Calculated properties

Compound, Symmetry, System, Method, Remark, Result
Mg at the Σ5 (210)[001] symmetric tilt grain boundary in fcc Rh, -, one solute atom per 0.81 nm², DFT-r2SCAN, this method missed its lab check, "lowest segregation energy, referenced to a substitutional site in bulk Rh (negative values favour segregation) -0.43 eV"
the 180° domain wall on (100) in tetragonal KNbO3, -, at -2% biaxial strain across the polar axis, DFT-r2SCAN, the same calculation in r2SCAN+rVV10 missed its lab check, wall width 2ξ of a tanh profile 2.0 Å
gas-phase dissociative ionization e⁻ + CF3COMe → CF3C(O)CH2⁺ (rearranged) + H + 2 e⁻, -, "parent molecule: 1,1,1-trifluoroacetone", B2GP-PLYP-D3(BJ)//ωB97X-D3(BJ), this method's mean absolute error is over its lab check's limit, minimum energy thermochemically required for the reaction at 0 K 13.68 eV
wurtzite AlN, P63mc, "interstitial W, neutral", DFT-HSE06, "from a small supercell, whose images affect the defect strongly", on-site IFC of W (softest axis) 31.8 eV/Å²; on-site IFC of W (intermediate axis) 54.9 eV/Å²; W self-force constant along the stiffest principal axis 54.9 eV/Å²
a-In–Ga–Zn–O with cation ratio In:Ga:Zn = 2:1:2, -, "O atom (bonded to 3 In and 1 Zn; 3.23 Å from the defect) at interstitial H (charge -1; as a hydroxyl; nearest metals In at 2.6 Å, In at 2.6 Å, Zn at 2.7 Å, Zn at 2.8 Å and Zn at 3.0 Å)", DFT-r2SCAN, "not checked against measurements; a learned potential made the glass; it may ionize in a larger cell; metals trap two of the electrons, and in HSE06 such forms are almost never as stable as charge +1; includes a lasting rearrangement of the glass; without the cell's charged background, about 0.2 eV higher per unit of positive charge; with the core hole its sign may differ", "ΔEB(O 1s, initial state) with respect to the pristine-film O average -0.08 eV; initial-state oxygen 1s core-electron binding energy minus that of the same atom without the defect 0.00 eV"
monoclinic Ga2O3, -, "phosphorus substituting for gallium (P_Ga), 1 × 10²⁰ defects per cm³ on tetrahedral gallium sites, each of charge +2, excluding scattering by free electrons and holes", r²SCAN + T-matrix and Boltzmann transport, this method missed its lab check on dopants that give free carriers; the defect's scattering is probably a little low, average inverse phonon lifetime due to defects at 1.5 THz 2.9 ns⁻¹; average inverse phonon lifetime due to defects at 2 THz 13 ns⁻¹; average inverse phonon lifetime due to defects at 3 THz 69 ns⁻¹; average inverse phonon lifetime due to defects at 4 THz 95 ns⁻¹; average inverse phonon lifetime due to defects at 6 THz 100 ns⁻¹
Hhfac adsorbed on Ru(0001), -, Hhfac: hexafluoroacetylacetone (enol), optB88-vdW//rev-vdW-DF2, the same calculation in rev-vdW-DF2 missed its lab check, "adsorption energy, with more negative values meaning stronger binding -2.29 eV; E_form using H2O, CH4, HF and H2 gases as references 7.25 eV"
fragmentation of surface-bound Al(CH3CH(CH2)CH3)3F into Al(CH3CH(CH2)CH3)2F and CH3CH(CH2)CH3 adsorbates on the aluminum-terminated (110) face of Al3Ti, -, -, harmonic transition-state theory on rev-vdW-DF2, "this method missed its lab check on barriers; an earlier saddle may be higher; only an estimate, as no saddle converged", "log10(k1/s⁻¹), forward step, T = 200 °C 8.7; log10(k1/s⁻¹), forward step, T = 300 °C 9.5; log10(k1/s⁻¹), forward step, T = 400 °C 10.1; log10 of the site-normalized backward rate constant in s⁻¹ at unit coverages, 300 °C 7.3"
second intermediate in the aqueous cleavage of the Si-N bond of Si(OH)2-NH in the ring Si(OH)2NH(SiH2NH)3 (a cluster model of silicon nitride) by OH⁻, -, "3 further explicit waters, etchant at 1 mol/L, associative path; at this point: adduct", B3LYP-D4/C-PCM, -, Si–N(leaving group) distance 2.103 Å
the gas-phase dissociative electron attachment e⁻ + Mg(vinyl)Cl → MgCl + C2H3⁻, -, -, r²SCAN-D4//ωB97X-D3(BJ), not checked against measurements, minimum energy thermochemically required for the reaction at 0 K 2.28 eV
gaseous Nb(OMe)3⁺, -, "doublet, cation of: trimethoxoniobium", ωB97X-D3(BJ), -, Nb–O distance (center to ligand) 1.817 Å; O–Nb–O angle 120 deg
Cl on O's site in amorphous In-Ga-Zn oxide (In:Ga:Zn = 1:2:1), -, "at an O site originally bonded to Ga at 1.95 Å, Ga at 1.98 Å, Zn at 2.03 Å, In at 2.16 Å", DD-PBE0, a learned potential made the glass; not checked against measurements; one site in one model, (-/+) defect level below the bottom of the conduction band -0.10 eV
"otherwise clean Si(001)-2×1, with one Ge atom in the nearest like top site that isn't bonded to the site", -, "reaction PH2* → PH* + H* (decomposition of an adsorbed fragment; the group's H moves to a surface Si atom that is two bonds from its site, and its P atom bonds to a surface Ge atom that is two bonds from its site) at the two atoms of one dimer (Si-PH2 and Si-H), 2.36 nm² cell", RPBE//r²SCAN+rVV10, r2SCAN+rVV10 missed its lab check on barriers; a bare dimer is flat rather than buckled in some state; a spin crossing wasn't calculated; its electronic state is in doubt, reverse barrier 0.72 eV
initially clean InP(110) with 8.2 adsorbed HBr molecules per nm², -, "periodic surface cell, 1.47 nm² in area", r²SCAN+rVV10, "a rebuilt layer, which a real surface needn't reach; this method missed its lab check on level shifts", "vacuum level offset between the modified and unmodified surfaces (modified minus unmodified), referenced to the bulk-like region of the slab 0.28 eV"
BuSH adsorbed on α-cristobalite SiO2(101) with 2.4 OSiMe3 and 2.4 OH per nm², -, "coverage 0.61 per nm², intact", r²SCAN+rVV10, "distant slab atoms move, so it may depend on the cell's size; one of several forms of this termination", "minimum H-bond length, surface O-H···S (H···acceptor distance) 2.27 Å"
amorphous Al2O3 surface with an OH density of 7.2 nm⁻², -, "H2 adsorbed on a full inhibitor layer of methanesulfonic acid (bound by MeSO3H + OH* → CH3SO3* + H2O; 3.6 per nm²), 1.11 nm² periodic slab, gas held at 10 Pa", transition-state theory on ωB97M-V//r²SCAN+rVV10, r2SCAN+rVV10 missed its lab check on layers' densities and losses; one patch of a glass that a learned potential made; the reference surface relaxed to a lower form; the slab has a lower form, "base-10 logarithm of the equilibrium fractional coverage of the intact adsorbate at 250 °C, without reactions -7.7"